Formula, System, Theory, Remark, "Defect segregation energy, E_seg, from the WSi2 bulk to the boundary (negative for attraction) [eV]"
diffusion of the Si self-interstitial along the (103)[010] symmetric tilt grain boundary in C11b WSi2, -, r2SCAN, not checked against measurements, -1.71
diffusion of the Si vacancy along the coincidence interface of tetragonal WSi2(110) with N-terminated TiN(111), "matched at 4:9 surface cells, rotated by 0.2°, TiN strained by 1.2% and 0.4%", RPBE, the same calculation in r2SCAN missed its lab check; an idealized interface, -1.05